Computed values

In3PSb2 (space group #139) by r2SCAN → formation energy from the elements -0.01 eV per atom
ordered LiTa0.5Nb0.5O3 (space group #146), under 3 GPa by PBEsol → ΔV/V_0 -2.273 %